1. fluorine diffusion along the [-111]-tilt Σ13 (431) symmetric grain boundary in bcc Mo: DFT-PBEsol (remark: the same calculation in r2SCAN missed its lab check) activation energy for diffusion along [-111] (including any defect formation energy) 0.65 eV, activation energy for diffusion along [2-57] (including any defect formation energy) 1.81 eV, minimum activation energy over directions, referenced to bulk diffusion 0.00 eV, activation energy of the triple product sδD_gb minus that of bulk diffusion (easiest direction) -2.28 eV
2. Zn diffusion along the (21-31) twin boundary in hcp Ru: RPBE (remark: the same calculation in r2SCAN missed its lab check) activation energy for diffusion along [-12-1-3] (including any defect formation energy) 2.36 eV, activation energy including any defect formation (in the plane, perpendicular to [-12-1-3]) 2.70 eV, minimum activation energy over directions, referenced to bulk diffusion -2.04 eV, activation energy of the triple product sδD_gb minus that of bulk diffusion (easiest direction) -2.61 eV
3. Ti diffusion along the Σ5 (210)[001] symmetric tilt grain boundary in fcc Rh: DFT-PBEsol (remark: the same calculation in r2SCAN missed its lab check) activation energy for diffusion along [001] (including any defect formation energy) 2.07 eV, activation energy for diffusion along [1-20] (including any defect formation energy) 2.39 eV, minimum activation energy over directions, referenced to bulk diffusion -2.01 eV, activation energy of the triple product sδD_gb minus that of bulk diffusion (easiest direction) -2.09 eV
4. Pt lattice diffusion in face-centred cubic Ir: DFT-r2SCAN (remark: this method missed its lab check) Q (formation + migration) 4.16 eV
5. interfacial diffusion of C at the Mo(110)/TiN(111) coincidence interface with Ti-terminated TiN, 14:13 coincidence cell, rotation angle 0.8°, TiN strained by 0.2% and -2.7%: DFT-PBEsol (remark: the same calculation in r2SCAN missed its lab check; an idealized interface) activation energy for diffusion along [-111] (including any defect formation energy) 2.39 eV, activation energy for diffusion along [1-12] (including any defect formation energy) 2.39 eV, minimum activation energy over directions, referenced to bulk diffusion 1.05 eV, activation energy of the triple product sδD_gb minus that of bulk diffusion (easiest direction) -1.14 eV
6. Zr diffusion along the coincidence interface of Rh(111) with Ti-terminated TiN(111), matched at 16:13 surface cells, rotated by 13.9°, TiN strained by -0.4% and -0.4%: RPBE (remark: the same calculation in r2SCAN missed its lab check; an idealized interface; metastable, as the host can rebuild around the defect) activation energy for diffusion along [-101] (including any defect formation energy) 2.90 eV, activation energy for diffusion along [1-21] (including any defect formation energy) 2.90 eV, minimum activation energy over directions, referenced to bulk diffusion -0.33 eV, activation energy of the triple product sδD_gb minus that of bulk diffusion (easiest direction) -0.33 eV
7. ruthenium diffusion along the coincidence-site-lattice interface between iridium (111) and titanium-terminated TiN(111), 16:13 coincidence cell, rotation angle 13.9°, TiN strained by 0.8% and 0.8%: DFT-r2SCAN (remark: this method missed its lab check; an idealized interface; metastable, as the host can rebuild around the defect) activation energy for diffusion along [-101] (including any defect formation energy) 4.07 eV, activation energy for diffusion along [1-21] (including any defect formation energy) 4.07 eV
8. O interface diffusion at the Rh(111) ∥ TaN(0001) CSL interface (WC-type TaN, N termination), 16:13 coincidence cell, rotation angle 13.9°, TaN strained by 1.5% and 1.5%: DFT-PBEsol (remark: the same calculation in r2SCAN missed its lab check; an idealized interface) activation energy for diffusion along [-101] (including any defect formation energy) 2.45 eV, activation energy for diffusion along [1-21] (including any defect formation energy) 2.45 eV, minimum activation energy over directions, referenced to bulk diffusion 0.97 eV, activation energy of the triple product sδD_gb minus that of bulk diffusion (easiest direction) -0.49 eV
9. S diffusion along the coincidence interface of Ru(0001) with Ti-terminated TiN(111), matched at 16:13 surface cells, rotated by 13.9°, TiN strained by 0.3% and 0.3%: RPBE (remark: the same calculation in r2SCAN missed its lab check; an idealized interface) activation energy for diffusion along [2-1-10] (including any defect formation energy) 2.64 eV, activation energy for diffusion along [01-10] (including any defect formation energy) 2.64 eV, minimum activation energy over directions, referenced to bulk diffusion -0.11 eV, activation energy of the triple product sδD_gb minus that of bulk diffusion (easiest direction) -1.83 eV
10. chlorine impurity diffusion along the Σ7 [-111](321) STGB of FCC copper: RPBE (remark: the same calculation in r2SCAN missed its lab check) activation energy for diffusion along [-111] (including any defect formation energy) 0.87 eV, activation energy for diffusion along [1-45] (including any defect formation energy) 0.87 eV
11. Te diffusion along the coincidence interface of Rh(111) with Al-terminated α-Al2O3(0001), 3:1 coincidence cell, rotation angle 30°, Al2O3 strained by -2.2% and -2.2%: DFT-PBEsol (remark: the same calculation in r2SCAN missed its lab check; an idealized interface; the cell's two interfaces act on each other across the thin layer) activation energy for diffusion along [-101] (including any defect formation energy) 2.10 eV, activation energy for diffusion along [1-21] (including any defect formation energy) 2.10 eV, minimum activation energy over directions, referenced to bulk diffusion -1.40 eV, activation energy of the triple product sδD_gb minus that of bulk diffusion (easiest direction) -2.19 eV